Calculated properties

SNF (space group P-421c, #114), at 3 gigapascals
functional: G0W0+BSE
binding energy Eb of the lowest-energy direct exciton: 1.270 eV
E_opt (first bright exciton): 4.689 eV
power reflection coefficient at 589 nm: 10.03 %
index of refraction n for 589 nm light: 1.927

In5AlN6 (space group Pm, #6)
functional: PBEsol
volume per atom: 15 Å3/atom

ZrSnSi2O8 (space group I-4, #82), (001) plane strained biaxially by +3%, remaining dimensions unchanged
functional: r2SCAN
remark: doubtful
mh* (harmonic average over directions): 1.728 m_0

Gd2Rh3Al (space group R-3m)
functional: PBEsol
polycrystalline transverse sound velocity: 2.224 km s⁻¹
Debye temperature from elastic constants: 286.3 K